Simulation summary

* bcc chromium, (110) slab: r2SCAN work function 4.67 eV [measured: Cr (Im-3m): work function = 4.4 eV (photoelectric)]
* LiPtPb (F-43m), (210) surface: r²SCAN+rVV10 work function 4.01 eV